Simulation summary

Q: What does transition-state theory on r²SCAN+rVV10 give for the reaction C4H12NSi* + H2O → C4H13NOSi + H* at a full inhibitor layer of bis(dimethylamino)dimethylsilane (bound by SiMe2(NMe2)2 + H* → SiC4H12N* + C2H7N; 0.7 per nm²) on methyl-functionalized amorphous SiO₂ (model of SiOCH) with 2.8 Si-CH₃/nm² and 1.4 OH/nm² (1.45 nm² cell, gas at 10 Pa) (remark: this method missed its lab check on layers' densities and losses; one patch of a glass that a learned potential made; the slab may have a lower form)?
A: The Arrhenius activation energy of the surface reaction starting from the adsorbed state at 250 °C is 1.56 eV, the base-10 logarithm of the Arrhenius A factor for reaction from the adsorbed precursor state in s⁻¹ at 250 °C is 9.8, the lg(k/s⁻¹) for the reaction starting from the adsorbed state, 250 °C is -5.2, the base-10 logarithm of the reverse rate coefficient in s⁻¹ at 250 °C is -3.0, the Arrhenius activation energy for product desorption into the gas phase at 250 °C is 0.74 eV and the log10 of the prefactor of desorption of the gaseous product in s⁻¹ at 250 °C is 18.2.

Q: What does transition-state theory on HSE06-D3(BJ)//r²SCAN+rVV10 give for the reaction NH2* + PhSH → SPh* + NH3 (PhSH = benzenethiol) on a-Si₃N₄ surface bearing 4.3 NH₂ groups and 4.3 NH groups per nm² (1.16 nm² cell, gas at 10 Pa) (remark: r2SCAN+rVV10 missed its lab check on sticking probabilities; a lower path may exist; its edge-sharing tetrahedra may be unusually reactive; one patch of a glass that a learned potential made; the slab has a lower form)?
A: The Arrhenius activation energy of the surface reaction starting from the adsorbed state at 250 °C is 1.06 eV, the lg(k/s⁻¹) for the reaction starting from the adsorbed state, 250 °C is 1.8, the base-10 logarithm of the reverse rate coefficient in s⁻¹ at 250 °C is 5.8 and the log10 of the reaction probability at 250 °C is -7.1.